[r2SCAN+rVV10] RbNaSr2Br6 (rubidium sodium strontium bromide) (R3): shortest Sr–Br bond length = 2.99 Å, shortest Na–Br bond length = 3.01 Å, shortest Rb–Br bond length = 3.29 Å
[r²SCAN] CaLa intermetallic (P4/nmm): shortest La–La distance = 3.71 Å, shortest Ca–Ca distance = 3.84 Å